Calculated properties

Calculations on a C atom (in CH3; bonded to 3 H, and to 3 Ru of the surface) of reacted Hf(MeCp)2Me(OMe) (split into C13H17HfO (on Ru) and CH3 (on Ru)) on clean Ru(0001) (surface coverage 0.63 nm⁻²) with PBEsol ΔSCF on r2SCAN+rVV10 geometries (remark: its lab check passed, but had no case like this; other products may be lower) yield a core-level C 1s binding energy (from the Fermi level, calibrated to one measured line) of 284.37 eV.

With PBE0-D3(BJ), we obtain for the gas-phase reaction BiH2(vinyl) → BiH2 + vinyl (remark: not checked against measurements) a bond dissociation enthalpy at 298 K of 229.6 kJ/mol and a reaction entropy at 298 K and 1 bar of 161 J/(mol K).

With r2SCAN+rVV10, we obtain for the reaction Si-C + HF → Si-F + H-C of one molecule with one Si-C bond in amorphous hydrogenated silicon carbonitride (a-SiCN:H) containing 21 at.% hydrogen (Si46N32C26H28 model) (at one 2.03 Å bond picked for a low transition state, with the attacked Si bonded to 2 N and 2 C, and the leaving C to 4 Si at angles of 112°, 121° and 131° to the bond, with the molecule beside it, before it reacts) (remark: the glass is a bond-switching model) a Bader charge of the attacked Si of 2.74 e, a Bader charge of the leaving C of -2.39 e, a Bader charge of the molecule's F of -0.80 e and a Bader charge of the transferred H of 0.70 e.

Calculations on gaseous GeMeF2⁺ (singlet, cation of: difluoro(methyl)germanium) with ωB97X-D3(BJ) yield a zero-point energy of 1.131 eV, a lowest harmonic wavenumber of 63 cm-1 and a highest harmonic wavenumber of 3197 cm-1.

Calculations on an O atom (bonded to 2 Ga and 2 Zn; 3.91 Å from the defect) at an O vacancy (charge +2; the missing O was bonded to 1 Ga and 2 Zn; nearest metals Zn at 2.4 Å, Zn at 2.5 Å, Ga at 2.7 Å, In at 2.9 Å and Ga at 3.4 Å) in amorphous In-Ga-Zn-O (In:Ga:Zn = 5:1:3) with HSE06 on r2SCAN geometries (remark: such values missed their lab check; a learned potential made the glass) yield a quadrupole coupling C_Q of ¹⁷O of 3.50 MHz.

Calculations on Ba on Ga's site in zinc-blende GaAs [F-43m] (charge -1, Ba relaxed off the site) with HSE06 (remark: its small supercell probably lowers the symmetry; from a small supercell, whose images affect the defect strongly; rough, as an atom is too loosely held to be harmonic) yield an on-site force constant of Ba (softest direction) of 4.5 eV/Å², an on-site force constant of Ba (intermediate direction) of 4.6 eV/Å² and an on-site force constant of Ba (stiffest direction) of 10.8 eV/Å².

With HSE06, we obtain for the complex formed by an O self-interstitial and an O self-interstitial in β-gallium oxide (charge -1, spin 1/2, about Ci symmetry, nucleus: Ga with 4 O at 1.84 to 1.88 Å, 2.48 Å from the atom with the most spin, mean of 2 alike) (remark: this charge is never the stable one; the isotropic part lacks core polarization) a principal ⁶⁹Ga hyperfine value (smallest in size) of -8.18 MHz, a principal ⁶⁹Ga hyperfine value (middle in size) of -10.7 MHz and a principal ⁶⁹Ga hyperfine value (largest in size) of -10.9 MHz.

With r2SCAN-D4//ωB97X-D3(BJ), we obtain for gaseous AuI (name: gold monoiodide) (remark: not checked against measurements; includes a large, rough spin-orbit shift) a vertical ionization energy of 9.04 eV and an adiabatic ionization energy of 9.04 eV.

Calculations on gaseous Se(CF3)Cl⁻ (doublet, anion of: chloro(trifluoromethyl)selenium) with ωB97X-D3(BJ) yield a Se-C distance of 1.928 Å, a Se-Cl distance of 2.722 Å and a C-Se-Cl angle of 91 degrees.

Calculations on tetrakis(dimethylamido)hafnium adsorbed on a full inhibitor layer of acetic acid (bound by AcOH → C2H3O* + O* + ½ H2; 3.9 per nm²) on bare Mo(110) (1.54 nm² cell, gas at 10 Pa) with transition-state theory on r2SCAN+rVV10 (remark: not checked against measurements; with estimated vibrations) yield a log10 of the equilibrium fractional coverage by the intact molecule, ignoring reactions (250 °C) of -7.0.

With r²SCAN, we obtain for an O atom (neighbours Ga at 1.85 Å (which has 4 O), Ga at 1.86 Å (3 O), In at 2.16 Å (5 O); 2.89 Å from the defect) at an O vacancy (charge +1; the missing O was bonded to 3 Ga; nearest metals Ga at 2.0 Å, Ga at 2.0 Å, Ga at 2.4 Å, In at 3.4 Å and Ga at 3.7 Å) in amorphous indium-gallium oxide (1:1 In:Ga) (remark: not checked against measurements; a learned potential made the glass; it may ionize in a larger cell; this form is never the stable one in HSE06) an isotropic ¹⁷O hyperfine coupling of -93.0 MHz, a principal ¹⁷O hyperfine value (smallest in size) of -85.0 MHz, a principal ¹⁷O hyperfine value (middle in size) of -85.0 MHz and a principal ¹⁷O hyperfine value (largest in size) of -108 MHz.

Calculations on wurtzite-structure AlN containing 16.7 at.% calcium and 16.7 at.% titanium relative to total cations ((0001)-oriented film at +3% biaxial strain, single Al32Ca8Ti8N48 special quasirandom structure) with r2SCAN+rVV10 (remark: not checked against measurements) yield a lattice constant a of 3.347 Å and a lattice constant c of 4.945 Å.